CdB$_{2}$GeO$_{6}$ (R-3, #148); SevenNet-0 (machine-learned potential); volume 10.1 Å³ per atom
InAlN$_{2}$ (R-3m, #166), at a pressure of 2.5 GPa; r2SCAN-L; volume 10.4 Å³ per atom
TlScCdF$_{6}$ (P312, #149); DFT (PBEsol); volume 18.3 Å³ per atom
Ca$_{4}$La$_{4}$IrRu (I4/mmm, #139); PET-OMat-S (machine-learned potential); volume 36.8 Å³ per atom